HSE12s predicts that Pd2Ti (space group No. 139) has a density of states within about 0.2 eV of the Fermi level of 0.438 states/eV per atom and a mean Fermi velocity of 4.587 10⁵ m/s.

HSE06 gives Hg2Zn2S3Te (space group P4mm) a computed band gap of 0.00 eV.

r2SCAN gives Bi2SnHf6 (space group No. 189) (ε_[0001] = +1.5%, uniaxial) a density of states within about 0.2 eV of the Fermi level of 0.345 states/eV per atom, an energy relative to the unstrained cell of 1.665 meV/atom and a uniaxial stress, positive in tension of 1.640 GPa.

r2SCAN gives Bi3InAu2 (space group No. 38) a density of states within about 0.2 eV of the Fermi level of 0.489 states/eV per atom.

PBEsol predicts that YTi2N3 (space group I4/mmm) (+1% biaxial strain in the (001) plane) has an energy relative to the unstrained cell of 3.321 meV/atom and a mean in-plane stress, positive in tension of 4.929 GPa.

PBEsol predicts that Hf2Al2O7 (space group No. 12) has a computed band gap of 3.53 eV.

MACE-MPA-0 (machine-learned potential) gives NbRb2Br6 (space group No. 12) a volume of 35.5 Å³/atom.

PBEsol gives Li2Ba2AsBi (space group No. 187) (lattice parameters set to Li2Ba2SbBi values) a computed band gap of 0.68 eV.

HISS gives Cu3Ni2 (space group No. 71) ((100) biaxial strain, ε = +2%) a mean in-plane stress, positive in tension of 3.314 GPa.

rev-vdW-DF2 predicts that CdClI (space group No. 11) (ε_[001] = +2.4%, uniaxial) has a computed band gap of 2.04 eV.

evGW0@r2SCAN predicts that HgSnPb3S5 (space group No. 160) has a computed band gap of 0.69 eV.

SevenNet-l3i5 (machine-learned potential) gives LiLaRu2O6 (space group P4/mmm) a volume of 12.3 Å³/atom.